Calculated properties

At the the Bethe-Salpeter equation (on r2SCAN's bands) level, CaCs2Cl4 [I4/mmm, No. 139] shows a lowest singlet exciton binding energy from the Bethe–Salpeter equation of 1.202 eV, a first bright exciton energy above S1 of 0.000 meV, an energy of the first non-dark singlet exciton relative to the lowest singlet of 0.000 meV, a total oscillator strength per unit volume of the lowest-energy bright exciton of 5.48 per nm³, an oscillator strength of the first bright exciton along its strongest polarization direction of 8.2 per nm³ and a ΔEST of 223.5 meV.